Simulation summary

Formula; System; Theory; Remark; Result
chlorine-terminated silicon (111) surface with one Cl on each topmost atom; one impact of a neutral 25 eV Ar atom, at normal incidence onto a 0 K slab, aimed 0.1 Å from the highest Si, flight line 0.10 Å from Cl (height 2.1 Å above the top) and 0.10 Å from Si (at the top); r2SCAN molecular dynamics; "not checked against measurements; one trajectory, not a mean"; "KE of reflected Ar 0.95 eV; final-to-initial energy ratio of scattered Ar 3.8 %; angle of reflection θ_r of Ar relative to the normal 28 °; deflection angle of the reflected Ar from its incoming direction 152 °"
fluorinated monoclinic HfO2(-111), with 18.3 F per nm², after 4.6 exchanges per nm² of O for 2 F; one impact of a neutral 25 eV Ar atom, incident along the normal, aimed at a point 0.1 Å from the highest Hf atom, on a line that passes 1.35 Å from F 1.2 Å above the top and 1.67 Å from F 1.0 Å above the top, slab at 0 K; r2SCAN molecular dynamics; "not checked against measurements; the total energy wasn't well conserved; one trajectory, not a mean"; "KE of reflected Ar 7.35 eV; final-to-initial energy ratio of scattered Ar 29.4 %"